Within r2SCAN, Ba3Pt4Zn7 (space group C2/m) is found to have a CIELAB lightness L* of 79, a color coordinate a* of -3, a b* value of 8 and a colour coordinate C* (CIELAB) of 8.
Cu2Zn9Zr (space group P6/mmm) was studied in r2SCAN, where its CIELAB lightness L* equals 86, its color coordinate a* equals -2, its b* value equals 1 and its colour coordinate C* (CIELAB) equals 3.
Zr2Se2S (space group C2/c) was studied in r2SCAN, where its CIELAB lightness L* equals 60, its color coordinate a* equals 5, its b* value equals -3 and its colour coordinate C* (CIELAB) equals 6.
Co3Rh3Ta2 (space group Pmmm) was studied in r2SCAN, where its CIELAB lightness L* equals 83, its color coordinate a* equals -1, its b* value equals 0.00 and its colour coordinate C* (CIELAB) equals 1.
Within r2SCAN, AsSc4Se3 (space group Cmmm) is found to have a CIELAB lightness L* of 46, a color coordinate a* of 9, a b* value of -13 and a colour coordinate C* (CIELAB) of 16.
Ni9IrGa2 (space group P4/mmm) was studied in r2SCAN, where its CIELAB lightness L* equals 86, its color coordinate a* equals 0.00, its b* value equals 3 and its colour coordinate C* (CIELAB) equals 3.
Ba3YSb2O9 (space group P-3m1) was studied in r2SCAN, where its CIELAB lightness L* equals 39, its color coordinate a* equals 5, its b* value equals 0.00 and its colour coordinate C* (CIELAB) equals 5.
LaN6Ta4 (space group Cmcm) was studied in r2SCAN, where its CIELAB lightness L* equals 78, its color coordinate a* equals 0.00, its b* value equals 19 and its colour coordinate C* (CIELAB) equals 19.
Within r2SCAN+U, MnO6PtSr2 (space group I4/m) is found to have a CIELAB lightness L* of 54, a color coordinate a* of 5, a b* value of 4 and a colour coordinate C* (CIELAB) of 6.
InNiPt2 (space group P4/mmm) was studied in r2SCAN, where its CIELAB lightness L* equals 84, its color coordinate a* equals 1, its b* value equals 1 and its colour coordinate C* (CIELAB) equals 2.
RuCuSn4 (space group I4/mcm) was studied in r2SCAN, where its CIELAB lightness L* equals 79, its color coordinate a* equals -1, its b* value equals -1 and its colour coordinate C* (CIELAB) equals 1.
Au2BaGaGe (space group I-4m2) was studied in r2SCAN, where its CIELAB lightness L* equals 81, its color coordinate a* equals 4, its b* value equals -5 and its colour coordinate C* (CIELAB) equals 6.
Within r2SCAN, Ga4Sc5 (space group C2/m) is found to have a CIELAB lightness L* of 73, a color coordinate a* of 3, a b* value of 5 and a colour coordinate C* (CIELAB) of 6.
CuMg3Rh2Y3 (space group P-62m) was studied in r2SCAN, where its CIELAB lightness L* equals 82, its color coordinate a* equals -1, its b* value equals 2 and its colour coordinate C* (CIELAB) equals 2.
Within r2SCAN, FeCoRh (space group I4mm) is found to have a CIELAB lightness L* of 80, a color coordinate a* of 2, a b* value of 2 and a colour coordinate C* (CIELAB) of 3.
CaCuF6 (space group R-3m) was studied in r2SCAN, where its CIELAB lightness L* equals 53, its color coordinate a* equals -9, its b* value equals -7 and its colour coordinate C* (CIELAB) equals 11.
Within r2SCAN, In2La3Mg3Tl (space group P-62m) is found to have a CIELAB lightness L* of 84, a color coordinate a* of -1, a b* value of 4 and a colour coordinate C* (CIELAB) of 5.
Ga5IrRh4 (space group P4/mmm) was studied in r2SCAN, where its CIELAB lightness L* equals 74, its color coordinate a* equals -2, its b* value equals -1 and its colour coordinate C* (CIELAB) equals 3.
MnNiP4 (space group P2/m) was studied in r2SCAN, where its CIELAB lightness L* equals 76, its color coordinate a* equals 0.00, its b* value equals 5 and its colour coordinate C* (CIELAB) equals 5.
Y2Ni4AgGe3 (space group P-4m2) was studied in r2SCAN, where its CIELAB lightness L* equals 78, its color coordinate a* equals 1, its b* value equals 12 and its colour coordinate C* (CIELAB) equals 12.
CaAgGe (space group Imm2) was studied in r2SCAN, where its CIELAB lightness L* equals 77, its color coordinate a* equals -2, its b* value equals -5 and its colour coordinate C* (CIELAB) equals 6.
Within r2SCAN, Ga3Pd2Sr2 (space group C2/m) is found to have a CIELAB lightness L* of 77, a color coordinate a* of 2, a b* value of 3 and a colour coordinate C* (CIELAB) of 3.
Within r2SCAN, LuNiGa (space group Pnma) is found to have a CIELAB lightness L* of 79, a color coordinate a* of 1, a b* value of 8 and a colour coordinate C* (CIELAB) of 8.
Within r2SCAN, Au6Sn3Sr2 (space group P-62m) is found to have a CIELAB lightness L* of 80, a color coordinate a* of -1, a b* value of 8 and a colour coordinate C* (CIELAB) of 8.
Au3Ca2GaGe4 (space group P-4m2) was studied in r2SCAN, where its CIELAB lightness L* equals 78, its color coordinate a* equals 2, its b* value equals 2 and its colour coordinate C* (CIELAB) equals 2.
InPtSn (space group F-43m) was studied in r2SCAN, where its CIELAB lightness L* equals 75, its color coordinate a* equals -1, its b* value equals -7 and its colour coordinate C* (CIELAB) equals 7.
tetragonal ytterbium dicarbide was studied in r2SCAN, where its CIELAB lightness L* equals 61, its color coordinate a* equals 6, its b* value equals 27 and its colour coordinate C* (CIELAB) equals 27.
Within r2SCAN, CuPtZr4 (space group P4/mmm) is found to have a CIELAB lightness L* of 82, a color coordinate a* of 0.00, a b* value of 2 and a colour coordinate C* (CIELAB) of 2.
YZn3 (space group Cmcm) was studied in r2SCAN, where its CIELAB lightness L* equals 83, its color coordinate a* equals 0.00, its b* value equals 7 and its colour coordinate C* (CIELAB) equals 7.
tetragonal spinel copper manganite was studied in r2SCAN+U, where its CIELAB lightness L* equals 62, its color coordinate a* equals 19, its b* value equals 39 and its colour coordinate C* (CIELAB) equals 43.
AgAu4Zn8 (space group Pmm2) was studied in r2SCAN, where its CIELAB lightness L* equals 87, its color coordinate a* equals 0.00, its b* value equals 3 and its colour coordinate C* (CIELAB) equals 3.
AlAu4In3Sr2 (space group P-4m2) was studied in r2SCAN, where its CIELAB lightness L* equals 87, its color coordinate a* equals -3, its b* value equals 6 and its colour coordinate C* (CIELAB) equals 6.